Relaxed structures from a DFT study of the reaction NiCp(NO)* → Ni(cyclo[CCHCHCHCH])(NO)* + H* on Si-terminated NiSi2(111) precovered with 7.8 H per nm²

They can include metastable forms and reference structures, such as a clean host or a free molecule. Learned potentials proposed many of the starting structures, and made any amorphous part.

A slab (H9Ni36Si72), relaxed in rev-vdW-DF2 with the first 54 atoms held:
117
Lattice="11.5344 0 0 -5.7672 9.9891 0 0 0 30" pbc="T T F"
Si 0 2.22 6
Si 3.845 2.22 6
Si 7.69 2.22 6
Si -1.922 5.55 6
Si 1.922 5.55 6
Si 5.767 5.55 6
Si -3.845 8.879 6
Si 0 8.879 6
Si 3.845 8.879 6
Ni 1.922 1.11 6.785
Ni 5.767 1.11 6.785
Ni 9.612 1.11 6.785
Ni 0 4.44 6.785
Ni 3.845 4.44 6.785
Ni 7.69 4.44 6.785
Ni -1.922 7.769 6.785
Ni 1.922 7.769 6.785
Ni 5.767 7.769 6.785
Si 0 0 7.57
Si 3.845 0 7.57
Si 7.69 0 7.57
Si -1.922 3.33 7.57
Si 1.922 3.33 7.57
Si 5.767 3.33 7.57
Si -3.845 6.659 7.57
Si 0 6.659 7.57
Si 3.845 6.659 7.57
Si 1.922 1.11 9.139
Si 5.767 1.11 9.139
Si 9.612 1.11 9.139
Si 0 4.44 9.139
Si 3.845 4.44 9.139
Si 7.69 4.44 9.139
Si -1.922 7.769 9.139
Si 1.922 7.769 9.139
Si 5.767 7.769 9.139
Ni 0 0 9.924
Ni 3.845 0 9.924
Ni 7.69 0 9.924
Ni -1.922 3.33 9.924
Ni 1.922 3.33 9.924
Ni 5.767 3.33 9.924
Ni -3.845 6.659 9.924
Ni 0 6.659 9.924
Ni 3.845 6.659 9.924
Si 0 2.22 10.709
Si 3.845 2.22 10.709
Si 7.69 2.22 10.709
Si -1.922 5.55 10.709
Si 1.922 5.55 10.709
Si 5.767 5.55 10.709
Si -3.845 8.879 10.709
Si 0 8.879 10.709
Si 3.845 8.879 10.709
Si -1.895 3.312 12.299
Si 1.957 3.306 12.273
Si 5.805 3.305 12.294
Si -3.813 6.633 12.29
Si 0.032 6.646 12.283
Si 3.867 6.647 12.284
Si -5.739 9.979 12.266
Si -1.892 9.964 12.26
Si 1.953 9.974 12.278
Ni 3.881 2.179 13.04
Ni 1.947 5.518 13.037
Ni -3.818 8.862 13.011
Ni 0.03 8.872 13.041
Ni 3.883 8.875 13.041
Ni 0.039 2.203 13.063
Ni 7.725 2.176 13.111
Ni -1.869 5.541 13.089
Ni 5.776 5.537 13.071
Si 7.72 4.427 13.75
Si 1.958 1.082 13.844
Si 3.861 4.407 13.812
Si 1.96 7.746 13.793
Si -1.885 7.771 13.812
Si 5.797 7.763 13.813
Si 5.796 1.076 13.857
Si 9.666 1.082 13.855
Si 0.048 4.417 13.854
Si 0.085 2.188 15.43
Si 3.905 2.158 15.403
Si 1.974 5.524 15.44
Si -3.804 8.84 15.367
Si 0.05 8.858 15.435
Si 3.897 8.856 15.439
Si 5.784 5.547 15.52
Si -1.855 5.56 15.534
Si 7.74 2.178 15.552
Ni 7.729 4.439 15.982
Ni 1.976 7.74 16.034
Ni 3.858 4.383 16.082
Ni -1.873 7.798 16.086
Ni 5.806 7.778 16.09
Ni 1.974 1.078 16.167
Ni 5.808 1.074 16.178
Ni 9.701 1.083 16.164
Ni 0.065 4.411 16.165
Si -1.923 3.346 16.858
Si 2.043 3.278 16.946
Si 5.831 3.35 16.87
Si -3.798 6.642 16.884
Si 3.873 6.638 16.926
Si 0.063 6.691 16.923
Si -5.652 9.906 16.942
Si -1.93 9.924 16.933
Si 1.986 9.911 16.912
H 5.138 0.714 17.649
H 10.363 0.722 17.644
H 0.711 4.011 17.642
H 7.766 0.028 18.411
H 5.922 3.397 18.369
H 9.545 3.37 18.358
H 7.737 6.505 18.382
H -0.02 6.623 18.423
H 3.952 6.57 18.426
